First-principles data

Calculations on the (11-20) surface of Zn2CdMgO4 [No. 156] (6.6 Å thick layer) with PBEsol yield a surface energy per unit area of 0.96 J/m².